Relaxed structures from a DFT study of these cases:
- C on O's site with added H near the interface of amorphous Al2O3 on amorphous InGaZn4O7
- C on O's site near the interface of amorphous Al2O3 on amorphous InGaZn4O7

They can include metastable forms and reference structures, such as a clean host or a free molecule. Learned potentials proposed many of the starting structures, and made any amorphous part.

A periodic cell (Al52CGa11In11O154Zn44, charge +4), relaxed in HSE06:
273
Lattice="11 0 0 0 11 0 0 0 25.5228" pbc="T T T"
Zn 0.538 1.336 0.074
O 5.492 3.884 0.137
Zn 3.51 4.298 0.055
Zn 2.383 6.81 0.154
Al 10.649 4.566 0.285
O 8.524 7.613 0.301
Zn 10.542 7.871 0.446
Zn 5.111 8.634 0.411
Ga 6.642 0.438 0.501
In 7.388 5.707 0.513
O 6.994 9.66 0.634
O 3.2 8.742 0.721
Zn 8.554 2.402 1.312
O 2.919 5.552 1.44
O 6.019 7.127 1.484
O 3.844 1.854 1.638
O 10.371 1.639 1.708
O 7.678 4.097 1.996
O 6.804 1.391 2.089
O 10.754 4.496 2.073
In 5.605 3.169 2.211
O 0.765 7.692 2.162
In 7.747 8.343 2.194
Zn 4.392 6.491 2.368
Zn 1.182 5.799 2.473
Zn 2.363 8.887 2.502
Zn 10.657 10.974 2.585
O 9.442 9.534 2.869
Ga 3.029 0.977 3.044
O 1.611 10.665 2.969
Zn 0.232 2.839 3.087
O 8.833 6.798 3.247
O 4.816 4.844 3.274
O 3.692 7.843 3.634
Zn 10.426 7.916 3.6
Zn 6.16 0.496 3.697
In 8.783 4.785 3.705
O 6.904 9.542 3.675
O 4.288 10.783 3.721
O 1.997 2.362 3.842
O 4.902 2.327 4.158
In 3.219 3.939 4.433
O 1.701 5.502 4.423
Zn 5.205 8.855 4.366
Ga 8.6 10.188 4.502
O 10.227 0.306 4.697
O 10.181 3.462 4.683
Zn 5.791 5.557 4.838
Zn 0.946 10.307 4.871
O 7.222 4.194 5.001
Zn 2.446 7.294 5.069
O 0.725 8.351 5.064
O 7.539 0.582 5.284
Zn 4.132 0.221 5.615
O 6.404 7.177 5.603
O 9.063 8.809 5.655
Zn 9.397 1.675 5.819
In 5.837 2.925 5.917
In 0.235 4.922 5.856
O 9.202 5.762 5.939
O 4.398 4.61 5.983
O 2.268 0.062 6.085
Ga 8.128 7.309 6.146
O 5.152 9.597 6.179
Zn 1.382 1.675 6.478
O 1.632 3.559 6.694
O 3.164 7.715 6.82
Zn 6.569 10.8 6.84
O 5.101 1.302 6.943
Zn 8.074 4.458 6.921
In 10.7 8.23 6.956
Zn 5.152 7.935 7.14
O 8.565 2.61 7.272
Zn 2.768 9.587 7.403
O 0.508 6.299 7.467
O 10.9 1.346 7.613
O 6.31 3.926 7.757
Zn 4.743 5.101 7.859
O 8.803 7.604 7.943
O 0.955 9.292 8.123
Zn 2.277 6.87 8.304
Ga 1.883 3.739 8.52
O 5.568 6.71 8.489
Zn 4.125 1.246 8.61
Zn 10.008 2.724 8.637
O 6.918 10.371 8.631
Zn 7.127 2.418 8.671
Zn 0.266 10.939 8.841
O 3.058 5.097 8.941
Zn 10.168 5.91 8.95
O 3.839 10.31 8.874
O 8.554 4.845 9.249
O 2.654 2.267 9.273
Zn 7.137 6.153 9.321
O 0.283 4.061 9.398
In 8.162 8.991 9.466
O 5.705 1.8 9.873
O 9.664 10.383 9.888
O 8.646 2.298 10.099
O 2.669 7.57 10.086
Zn 5.699 10.738 10.167
O 10.626 7.116 10.373
O 1.281 0.135 10.566
In 2.785 9.649 10.552
O 7.577 7.453 10.681
Ga 8.638 0.63 10.862
Zn 3.215 5.236 10.873
Ga 8.414 3.952 11.022
Ga 1.205 7.332 11.18
In 2.248 1.834 11.291
Ga 5.503 2.849 11.339
O 7.277 10.498 11.328
O 6.619 4.331 11.351
Zn 0.323 4.508 11.378
O 4.178 10.913 11.492
Zn 10.845 10.137 11.624
O 3.875 3.615 11.677
Zn 9.132 7.125 11.749
O 4.976 8.023 11.689
O 9.558 5.101 11.898
O 1.735 5.776 12.114
O 1.337 8.898 12.099
O 0.604 2.789 12.182
C 5.548 7.181 12.154
O 9.633 0.515 12.409
O 9.572 8.779 12.706
O 8.372 2.802 12.822
Zn 6.671 5.525 12.926
Zn 8.128 10.001 13.03
Al 4.337 0.484 13.126
O 5.648 1.821 13.055
Ga 10.099 2.172 13.23
O 2.981 1.586 13.28
Zn 4.23 3.273 13.843
O 8.081 6.464 13.798
Zn 0.089 8.534 13.807
Zn 9.655 5.402 13.909
O 3.031 7.465 13.987
Ga 7.115 2.546 14.115
Al 1.996 6.023 14.062
Zn 1.544 2.652 14.166
O 2.65 4.37 14.278
O 4.233 10.175 14.296
O 6.192 4.191 14.38
O 0.292 6.64 14.368
O 6.034 8.167 14.439
O 0.147 1.334 14.477
O 10.372 3.761 14.465
O 7.192 10.512 14.61
Al 2.861 9.087 14.755
O 1.244 9.738 14.772
Zn 4.585 7.128 15.154
Al 7.561 7.486 15.184
Al 5.72 9.756 15.33
Al 0.316 0.031 15.561
O 7.753 1.855 15.706
O 4.269 2.892 15.859
O 9.687 10.387 15.93
Al 8.089 0.139 15.978
O 9.09 7.773 16.014
Al 6.111 4.797 16.097
O 4.408 5.463 16.121
O 1.968 5.926 16.127
Al 10.707 3.679 16.167
Al 2.931 4.208 16.153
Al 0.335 6.64 16.207
O 1.43 3.133 16.274
O 6.704 6.44 16.298
O 3.349 8.588 16.389
O 5.337 0.09 16.6
O 10.232 5.359 16.714
O 6.568 8.931 16.774
O 7.536 4.151 16.962
O 0.47 8.223 17.027
Al 9.834 8.971 17.014
O 0.878 0.449 17.09
Al 4.756 1.706 17.063
O 9.812 2.768 17.304
Al 7.94 2.431 17.543
Al 1.573 1.903 17.608
Al 3.496 6.12 17.641
O 7.755 0.147 17.741
Al 8.692 5.312 17.665
Al 2.119 8.665 17.701
Al 6.444 7.451 17.899
O 3.256 1.456 17.966
O 3.102 4.438 17.987
Al 6.143 10.253 18.04
O 6.07 2.425 18.077
O 5.045 6.45 18.478
O 7.791 6.523 18.597
O 2.469 7.177 18.559
O 9.483 9.431 18.685
O 2.311 9.965 18.834
O 1.052 2.85 18.987
O 5.919 8.785 19.081
O 8.707 1.912 19.193
Al 10.164 3.006 19.182
O 9.224 4.548 19.192
Al 8.963 0.146 19.296
Al 3.383 0.293 19.291
O 5.156 0.151 19.354
Al 2.488 4.038 19.612
Al 5.73 3.022 19.703
O 1.126 5.264 20.009
O 3.94 2.977 20.149
O 6.455 4.609 20.07
Al 5.208 5.845 20.141
O 0.714 8.37 20.134
Al 9.985 8.486 20.09
Al 8.167 5.579 20.202
O 10.682 0.236 20.259
Al 1.978 6.942 20.289
Al 1.197 10.092 20.401
O 9.307 6.978 20.491
O 3.562 5.492 20.606
Al 5.007 8.581 20.581
O 7.769 10.724 20.572
O 2.456 0.353 20.794
Al 6.14 0.283 20.935
O 3.281 8.27 20.941
O 10.5 3.002 21.004
O 5.961 2.022 21.145
O 5.855 7.112 21.194
Al 0.5 4.399 21.398
Al 10.747 1.387 21.694
O 9.52 9.152 21.682
O 5.285 9.91 21.668
Al 4.335 2.526 21.856
O 2.104 3.779 21.99
O 8.329 5.516 22.034
O 1.792 6.588 22.098
Al 9.003 7.258 22.215
Al 8.4 10.424 22.264
O 0.94 10.027 22.358
Al 3.242 5.294 22.472
Al 2.347 0.259 22.582
O 9.238 1.06 22.552
Al 2.933 8.028 22.704
O 3.981 1.068 22.778
O 4.668 4.018 22.78
O 1.083 1.572 22.931
O 10.739 4.834 22.946
O 6.818 0.273 22.961
O 4.172 6.796 23.125
Al 5.937 7.2 23.078
O 7.621 7.862 23.071
Al 8.932 4.527 23.312
O 10.396 7.463 23.302
O 7.519 3.332 23.375
Al 10.6 9.27 23.379
Al 5.049 10.485 23.396
Al 7.874 1.616 23.523
O 3.249 9.781 23.469
Al 0.768 6.33 23.625
Al 1.637 3.236 23.714
Al 5.988 4.149 23.94
O 8.933 9.879 23.941
O 2.277 5.069 24.073
O 5.749 8.816 24.118
O 6.444 5.819 24.154
O 1.892 7.833 24.166
Al 7.7 8.802 24.617
O 3.005 2.683 24.699
O 0.381 3.169 25.03
Al 2.095 9.51 24.973
O 5.034 0.338 25.099
O 9.028 4.693 25.09
O 0.278 9.494 25.087
O 7.961 1.446 25.252
O 2.142 0.263 25.45
O 0.354 6.128 25.425
Al 3.583 1.282 25.505

A periodic cell (Al52CGa11In11O154Zn44, charge +3, net moment 1 μB), relaxed in HSE06:
273
Lattice="11 0 0 0 11 0 0 0 25.5228" pbc="T T T"
Zn 0.536 1.353 0.084
O 5.508 3.916 0.139
Zn 3.522 4.333 0.06
Zn 2.351 6.841 0.187
Al 10.645 4.587 0.297
O 8.52 7.621 0.288
Zn 5.107 8.637 0.409
Ga 6.645 0.446 0.504
In 7.379 5.704 0.514
Zn 10.535 7.891 0.459
O 6.991 9.667 0.63
O 3.199 8.765 0.729
Zn 8.559 2.4 1.332
O 2.919 5.571 1.449
O 6.019 7.131 1.478
O 3.877 1.849 1.638
O 10.377 1.644 1.716
O 7.687 4.1 2.009
O 6.816 1.393 2.093
O 10.761 4.511 2.079
In 5.617 3.174 2.219
O 0.778 7.7 2.161
In 7.757 8.344 2.185
Zn 4.398 6.494 2.378
Zn 1.187 5.807 2.502
Zn 2.377 8.902 2.525
Zn 10.681 10.983 2.605
O 9.452 9.545 2.843
O 1.628 10.678 2.99
Ga 3.052 0.988 3.052
Zn 0.246 2.852 3.09
O 8.851 6.795 3.22
O 4.82 4.845 3.278
O 3.705 7.847 3.64
Zn 10.43 7.935 3.61
Zn 6.165 0.498 3.705
In 8.791 4.791 3.733
O 6.916 9.548 3.655
O 4.297 10.78 3.725
O 2.023 2.39 3.799
O 4.927 2.325 4.156
O 1.712 5.503 4.44
Zn 5.246 8.824 4.374
In 3.23 3.938 4.452
Ga 8.609 10.191 4.488
O 10.236 0.297 4.698
O 10.202 3.46 4.686
Zn 5.796 5.542 4.855
Zn 0.965 10.332 4.912
O 7.231 4.192 5.019
Zn 2.457 7.3 5.079
O 0.75 8.364 5.054
O 7.549 0.571 5.28
O 6.417 7.189 5.545
Zn 4.147 0.186 5.625
O 9.091 8.775 5.586
Zn 9.453 1.659 5.856
In 5.863 2.904 5.925
In 0.252 4.899 5.879
O 9.207 5.748 5.926
O 4.415 4.595 5.996
O 2.296 0.07 6.122
Ga 8.135 7.302 6.121
O 5.185 9.582 6.178
Zn 1.466 1.668 6.651
O 1.665 3.568 6.735
O 3.174 7.714 6.827
Zn 6.595 10.79 6.843
O 5.118 1.278 6.937
In 10.709 8.216 6.942
Zn 8.084 4.459 6.976
Zn 5.161 7.925 7.13
O 8.574 2.598 7.272
O 0.521 6.29 7.47
Zn 2.772 9.572 7.46
O 10.883 1.336 7.623
O 6.309 3.878 7.774
Zn 4.751 5.055 7.894
O 8.817 7.618 7.897
O 0.929 9.343 8.064
Zn 2.305 6.828 8.304
O 5.619 6.674 8.419
Zn 4.151 1.228 8.615
Ga 1.929 3.766 8.574
O 6.959 10.368 8.627
Zn 7.141 2.371 8.679
Zn 10.018 2.732 8.651
O 3.876 10.29 8.91
Zn 0.276 10.947 8.882
O 3.107 5.1 9.022
Zn 10.189 5.895 8.98
O 2.62 2.204 9.211
O 8.565 4.827 9.212
Zn 7.149 6.147 9.332
O 0.301 4.062 9.404
In 8.201 8.977 9.451
O 5.716 1.743 9.869
O 9.678 10.378 9.91
O 2.585 7.649 10.022
O 8.658 2.279 10.101
Zn 5.7 10.678 10.167
O 10.597 7.146 10.365
O 1.31 0.127 10.594
O 7.604 7.452 10.642
In 2.811 9.636 10.611
Ga 8.64 0.616 10.883
Ga 8.415 3.926 11.029
Zn 3.475 5.339 11.004
Ga 1.191 7.315 11.164
In 2.307 1.827 11.303
Ga 5.505 2.777 11.346
O 6.617 4.262 11.328
O 7.27 10.498 11.336
Zn 0.384 4.48 11.389
O 4.186 10.906 11.535
O 3.835 3.473 11.633
Zn 10.848 10.127 11.642
O 4.931 7.794 11.7
O 9.593 5.07 11.85
Zn 9.108 7.112 11.761
C 4.901 6.646 11.887
O 1.734 5.776 12.11
O 1.308 8.871 12.118
O 0.634 2.757 12.192
O 9.646 0.498 12.417
O 9.538 8.759 12.739
O 8.39 2.786 12.822
Zn 6.516 5.559 12.863
Zn 8.063 9.941 13.031
O 5.659 1.783 13.079
Al 4.34 0.445 13.181
Ga 10.117 2.147 13.225
O 2.992 1.55 13.352
O 8.044 6.396 13.712
Zn 4.23 3.237 13.85
Zn 9.633 5.353 13.848
Zn 0.088 8.529 13.801
Al 1.966 6.016 14.031
O 3 7.464 14.002
Ga 7.124 2.542 14.112
Zn 1.55 2.638 14.174
O 2.657 4.372 14.265
O 6.189 4.168 14.371
O 0.263 6.623 14.35
O 6.116 8.191 14.424
O 4.227 10.127 14.351
O 0.147 1.322 14.494
O 10.382 3.751 14.457
O 7.176 10.548 14.613
Zn 4.692 7.016 14.815
Al 2.857 9.045 14.846
O 1.239 9.71 14.815
Al 7.603 7.425 15.108
Al 5.741 9.741 15.344
Al 0.311 0.019 15.575
O 7.762 1.87 15.714
O 4.289 2.934 15.888
O 9.673 10.393 15.947
Al 8.082 0.155 15.979
O 4.417 5.529 16.031
O 9.107 7.772 15.956
Al 2.938 4.245 16.137
Al 6.097 4.799 16.075
O 1.943 5.948 16.112
Al 10.703 3.69 16.161
Al 0.295 6.65 16.184
O 1.436 3.155 16.267
O 6.767 6.424 16.277
O 3.292 8.531 16.477
O 5.327 0.104 16.609
O 10.202 5.362 16.703
O 6.565 8.958 16.794
O 7.503 4.141 16.976
Al 9.796 8.965 17.008
O 0.87 0.463 17.099
Al 4.755 1.721 17.073
O 0.422 8.212 17.056
O 9.812 2.779 17.304
Al 7.93 2.432 17.549
Al 3.467 6.259 17.512
Al 1.566 1.923 17.595
Al 8.652 5.323 17.645
O 7.745 0.176 17.748
Al 2.053 8.674 17.753
O 3.127 4.538 17.942
Al 6.436 7.473 17.869
O 3.246 1.476 17.967
Al 6.13 10.271 18.048
O 6.064 2.418 18.102
O 5.021 6.498 18.422
O 7.776 6.545 18.59
O 2.436 7.183 18.58
O 9.46 9.443 18.681
O 2.276 9.993 18.858
O 1.058 2.897 18.96
O 5.923 8.804 19.091
O 8.712 1.931 19.201
Al 10.162 3.035 19.17
O 9.206 4.569 19.18
Al 8.952 0.164 19.294
Al 3.36 0.315 19.296
O 5.13 0.159 19.365
Al 2.495 4.102 19.539
Al 5.71 3.055 19.703
O 1.125 5.273 20.024
O 3.917 3.024 20.128
O 6.432 4.646 20.052
Al 5.184 5.889 20.085
O 0.704 8.388 20.147
Al 9.977 8.507 20.086
Al 8.154 5.604 20.189
O 10.671 0.246 20.266
Al 1.983 6.949 20.3
Al 1.186 10.111 20.418
O 9.291 7.002 20.483
O 3.553 5.529 20.604
Al 5.001 8.611 20.581
O 7.755 10.755 20.575
O 2.441 0.387 20.807
Al 6.122 0.314 20.936
O 10.515 3.009 20.994
O 3.275 8.3 20.952
O 5.92 2.05 21.146
O 5.838 7.13 21.179
Al 0.528 4.386 21.406
Al 10.743 1.399 21.697
O 9.512 9.172 21.68
O 5.279 9.935 21.676
Al 4.281 2.564 21.846
O 2.128 3.779 22.023
O 8.334 5.529 22.028
O 1.795 6.604 22.107
Al 9.001 7.274 22.207
Al 8.39 10.444 22.262
O 0.93 10.05 22.369
Al 3.247 5.315 22.476
Al 2.337 0.284 22.595
O 9.234 1.077 22.556
Al 2.934 8.047 22.712
O 3.962 1.102 22.788
O 4.664 4.041 22.782
O 1.069 1.592 22.949
O 10.749 4.837 22.945
O 6.812 0.299 22.964
O 4.172 6.816 23.128
Al 5.935 7.212 23.063
O 7.615 7.881 23.056
Al 8.938 4.544 23.309
O 10.395 7.476 23.294
O 7.523 3.349 23.373
Al 10.591 9.285 23.382
Al 5.046 10.506 23.399
Al 7.872 1.634 23.53
O 3.244 9.803 23.475
Al 0.77 6.346 23.629
Al 1.638 3.26 23.738
Al 5.991 4.167 23.931
O 8.923 9.893 23.94
O 2.278 5.094 24.086
O 6.45 5.836 24.142
O 5.746 8.829 24.115
O 1.892 7.851 24.174
Al 7.691 8.81 24.611
O 3.005 2.71 24.726
O 0.379 3.189 25.047
Al 2.091 9.528 24.98
O 5.037 0.354 25.095
O 9.028 4.71 25.088
O 0.272 9.509 25.09
O 7.962 1.462 25.257
O 0.343 6.149 25.425
O 2.141 0.282 25.451
Al 3.587 1.297 25.508

A periodic cell (Al52CGa11In11O154Zn44, charge +3, net moment 1 μB), relaxed in HSE06:
273
Lattice="11 0 0 0 11 0 0 0 25.5228" pbc="T T T"
Al 3.654 1.318 0.001
Zn 3.585 4.303 0.043
O 5.511 3.777 0.124
Zn 0.595 1.309 0.155
Zn 2.41 6.854 0.177
O 8.625 7.774 0.22
Al 10.725 4.56 0.3
Zn 10.589 7.884 0.43
Zn 5.134 8.658 0.389
Ga 6.688 0.487 0.483
O 7.046 9.721 0.588
In 7.64 5.859 0.675
O 3.223 8.774 0.736
Zn 8.671 2.297 1.36
O 3.026 5.581 1.399
O 6.052 7.233 1.442
O 3.986 1.851 1.661
O 10.477 1.546 1.807
O 7.815 3.976 2.017
O 6.928 1.348 2.088
O 10.885 4.455 2.088
O 0.826 7.615 2.123
In 5.785 3.167 2.189
In 7.762 8.472 2.163
Zn 4.479 6.543 2.331
Zn 1.349 5.729 2.473
Zn 2.341 8.869 2.525
O 8.648 6.586 2.589
Zn 10.684 10.904 2.782
Ga 3.093 0.958 2.998
O 9.533 9.367 3.043
O 1.706 10.682 3.023
Zn 0.376 2.79 3.136
O 4.936 4.859 3.183
In 8.977 4.792 3.6
Zn 10.49 7.696 3.552
O 3.798 7.935 3.58
O 6.981 9.651 3.688
O 2.224 2.421 3.804
O 4.431 0.032 3.858
Zn 6.401 0.685 3.868
O 5.609 2.543 4.317
Zn 5.203 9.115 4.299
O 1.948 5.458 4.374
In 3.489 3.909 4.479
Zn 5.918 5.658 4.65
O 10.254 3.403 4.669
Ga 8.683 10.026 4.689
O 10.329 0.19 4.809
O 0.982 8.452 4.883
O 9.962 6.347 5.013
Zn 2.602 7.274 4.994
Zn 1.152 10.416 5.011
O 7.641 4.926 5.284
O 6.523 7.338 5.333
O 7.706 0.436 5.469
Zn 4.264 0.521 5.723
In 0.398 4.859 5.704
O 4.66 4.735 5.923
Ga 8.244 6.837 5.89
O 9.009 8.691 5.946
Zn 9.465 1.573 5.958
In 6.488 3.199 6.133
O 4.998 9.675 6.245
O 2.441 0.134 6.286
In 10.893 8.064 6.605
O 1.741 3.58 6.698
Zn 5.269 7.815 6.74
O 3.251 7.576 6.795
O 5.39 1.432 6.969
Zn 1.606 1.657 7.017
Zn 6.587 10.749 6.973
O 8.314 2.62 7.18
O 0.508 6.194 7.396
Zn 3.089 9.525 7.389
O 10.795 1.384 7.622
O 8.684 6.846 7.744
Zn 4.517 5.252 7.773
O 1.026 9.228 7.888
O 5.823 3.853 8.145
O 5.592 6.774 8.332
Zn 2.184 6.925 8.269
Zn 4.527 2.308 8.465
Ga 1.843 3.866 8.527
Zn 9.841 2.777 8.597
O 6.945 9.736 8.56
Zn 0.227 10.807 8.667
Zn 10.063 5.73 8.844
O 2.642 2.223 8.941
Zn 7.256 2.792 8.858
O 3.003 5.175 9.018
Zn 7.169 5.872 8.968
In 8.604 8.566 9.048
O 4.203 9.649 9.214
O 0.216 4.066 9.366
O 8.465 4.541 9.386
Zn 5.725 8.349 9.456
O 9.592 10.265 9.716
O 5.767 1.78 9.95
O 10.299 7.221 10.138
O 2.374 7.555 10.058
O 8.673 2.173 10.177
Zn 5.495 10.857 10.18
O 7.39 7.42 10.317
O 1.266 0.074 10.378
Ga 8.473 0.434 10.705
In 2.692 9.541 10.651
Zn 3.276 5.34 11.022
In 2.315 1.755 11.127
Ga 0.879 7.267 11.072
Ga 8.353 3.845 11.192
O 7.017 10.576 11.344
Ga 5.404 2.795 11.427
O 3.68 3.409 11.407
Zn 0.259 4.395 11.378
Zn 10.74 10.106 11.438
O 3.848 0.139 11.546
O 6.556 4.215 11.492
Zn 8.758 7.088 11.699
O 4.85 7.728 11.652
O 9.513 5.137 11.838
C 4.777 6.586 11.921
O 0.59 2.628 12.035
O 1.098 8.843 12.002
O 1.511 5.772 12.066
O 9.53 0.388 12.255
O 9.33 8.729 12.575
O 8.443 2.813 12.921
Zn 6.376 5.566 12.95
Ga 10.098 1.969 13.037
Zn 7.897 9.931 12.962
O 5.606 1.811 13.129
Al 4.209 0.558 13.222
O 2.974 1.724 13.547
O 7.943 6.427 13.705
Zn 10.875 8.636 13.694
Zn 9.585 5.404 13.815
O 2.847 7.507 13.944
Al 1.794 6.052 14.021
Ga 7.1 2.571 14.148
Zn 1.431 2.8 14.082
Zn 4.221 3.23 14.08
O 2.734 4.484 14.243
O 0.094 6.78 14.233
O 4.16 10.157 14.272
O 10.644 3.942 14.369
O 6.15 4.189 14.389
O 0.026 1.395 14.451
O 5.965 8.136 14.459
O 1.116 9.792 14.649
O 7.119 10.485 14.611
Al 2.726 9.121 14.726
Zn 4.438 7.152 15.011
Al 7.479 7.405 15.159
Al 5.644 9.727 15.334
Al 0.257 0.082 15.511
O 7.732 1.84 15.723
O 1.626 5.882 15.937
O 9.055 7.798 15.941
O 9.645 10.417 15.919
Al 8.021 0.118 15.969
O 4.577 3.162 16.097
Al 10.756 3.805 16.104
Al 5.93 4.686 16.147
Al 0.059 6.745 16.056
O 1.479 3.172 16.237
Al 2.78 4.451 16.151
O 4.277 5.657 16.181
O 6.714 6.341 16.332
O 3.241 8.668 16.342
O 5.338 0.11 16.598
O 10.057 5.411 16.626
O 6.493 8.893 16.781
O 0.914 0.489 17.003
O 7.434 4.103 16.995
O 0.402 8.244 16.992
Al 9.778 9 16.988
Al 4.85 1.744 17.145
O 9.853 2.852 17.22
Al 1.614 1.933 17.542
Al 7.992 2.449 17.524
Al 8.583 5.292 17.628
O 7.75 0.061 17.74
Al 2.055 8.669 17.667
Al 3.647 6.149 17.827
O 3.292 1.484 17.941
Al 6.481 7.431 17.911
O 3.031 4.532 17.986
Al 6.133 10.225 18.043
O 6.173 2.337 18.195
O 2.518 7.22 18.549
O 5.169 6.394 18.591
O 7.839 6.55 18.625
O 9.498 9.412 18.679
O 2.271 9.982 18.797
O 1.098 2.856 18.945
O 8.815 1.877 19.102
Al 10.222 3.028 19.118
O 9.218 4.529 19.143
O 5.949 8.764 19.105
Al 3.376 0.281 19.248
O 5.142 0.123 19.347
Al 8.985 0.121 19.268
Al 2.508 4.04 19.618
Al 5.809 3.035 19.752
O 1.169 5.279 20.022
O 4.005 3.032 20.143
O 6.543 4.605 20.14
O 0.756 8.37 20.122
Al 10.028 8.463 20.068
O 10.706 0.231 20.244
Al 8.251 5.575 20.212
Al 5.296 5.828 20.268
Al 2.02 6.962 20.301
Al 1.21 10.103 20.389
O 9.409 6.94 20.503
O 7.783 10.754 20.549
O 3.612 5.523 20.623
Al 5.057 8.579 20.616
O 2.481 0.36 20.766
Al 6.149 0.292 20.918
O 10.553 3.024 20.951
O 3.326 8.278 20.953
O 5.987 2.023 21.176
O 5.909 7.13 21.266
Al 0.543 4.406 21.405
O 9.535 9.15 21.637
Al 10.779 1.412 21.655
O 5.313 9.932 21.673
Al 4.365 2.571 21.875
O 2.162 3.776 21.98
O 8.373 5.545 22.058
O 1.842 6.6 22.108
Al 9.048 7.289 22.214
Al 8.448 10.458 22.226
O 0.977 10.034 22.333
O 9.262 1.105 22.496
Al 3.285 5.307 22.498
Al 2.382 0.276 22.554
Al 2.984 8.041 22.722
O 4.002 1.096 22.76
O 4.744 4.062 22.801
O 1.113 1.583 22.898
O 6.867 0.287 22.964
O 10.786 4.826 22.955
O 7.668 7.901 23.071
O 4.219 6.805 23.163
Al 5.998 7.207 23.155
O 10.454 7.485 23.289
O 7.58 3.364 23.397
Al 8.969 4.57 23.354
Al 10.656 9.293 23.375
Al 5.093 10.514 23.395
Al 7.925 1.641 23.516
O 3.279 9.813 23.47
Al 0.816 6.339 23.631
Al 1.659 3.229 23.721
O 9.007 9.938 23.889
Al 6.068 4.192 24.007
O 2.304 5.059 24.068
O 5.779 8.851 24.106
O 1.935 7.854 24.171
O 6.533 5.856 24.274
Al 7.764 8.881 24.584
O 3.023 2.687 24.71
O 0.406 3.133 25.049
Al 2.147 9.544 24.986
O 5.085 0.374 25.076
O 9.107 4.745 25.121
O 0.335 9.533 25.078
O 8.051 1.452 25.238
O 0.409 6.127 25.419
O 2.219 0.283 25.514
